Calculated properties

formula	case	functional	remark	result
a-SiC:H (42 at.% H, Si40C44H60)	reaction Si-H + HBr → Si-Br + H2 of one molecule with one Si-H bond, at one 1.49 Å bond picked for a low transition state, with the attacked Si bonded to 1 H and 3 C, and the leaving H to 1 Si	PBE0-D3(BJ) on r2SCAN+rVV10 geometries	the same calculation in r2SCAN+rVV10 missed its lab check on reaction energies; the glass is a bond-switching model	reaction energy (relative to the gas-phase molecule and pristine glass, by-product in the gas phase, negative if exothermic) -0.78 eV
Rh(chd)* + O* → Rh(cyclo[CH2CHCHCHCHCH])* + OH* on Rh(100)	chd: 1,3-cyclohexadiene	r2SCAN+rVV10//rev-vdW-DF2	this method puts whole depositions too far uphill; a bond is so stretched that an adsorbate may be little more than its pieces	reaction energy with each species adsorbed separately -0.68 eV
reaction TaHCp2(NH)* → TaCp2(NH)* + H* on N-terminated ε-TaN(10-11)	-	r2SCAN+rVV10//rev-vdW-DF2	this method puts whole depositions too far uphill	reaction energy with each species adsorbed separately -0.55 eV
bare monoclinic ZrO2(-111)	ligand transfer O* + BBr3 → O-BBr2* + Br*, which hands Br to a top Zr atom (originally bonded to 6 O), 1.33 nm² cell	HSE06-D3(BJ)//r2SCAN+rVV10	not checked against measurements; the ligand ends on another atom	ΔE from the separated reactants to the product -3.61 eV
the reaction CH3CH2I* → CH3CHI* + H* on Ru(0001) precovered with 9.8 CO per nm²	1.02 nm² cell	r2SCAN+rVV10//rev-vdW-DF2	not checked against measurements; an adsorbed state may be short-lived	reaction energy with each species adsorbed separately 0.78 eV
splitting of OCHCC(O)O* into co-products CC(O)O* and HCO* on the (100) face of iridium	-	rev-vdW-DF2	not checked against measurements	reaction energy with each species adsorbed separately 0.16 eV
SiHI3(ads) → SiHI2(ads) + I(ads) on Ni-terminated δ-Ni2Si(100) (axes b < a < c), Si-precovered at 15.3 nm⁻²	1.05 nm² cell	optB88-vdW//rev-vdW-DF2	not checked against measurements	reaction energy with each species adsorbed separately -1.10 eV
SiH2I2* → SiH2I* + I* on Co/Si-terminated CoSi(100) with 4.3 preadsorbed PF3 per nm²	1.17 nm² cell	rev-vdW-DF2	not checked against measurements	reaction energy with each species adsorbed separately -0.70 eV